DFT results

TaWMo [Fmm2], (010) surface, 9.1 Å film / PBE / work function 4.71 eV
CuSnO2 [P4mm], freestanding sheet, 1-layer slab / LDA (remark: doubtful) / work function 5.06 eV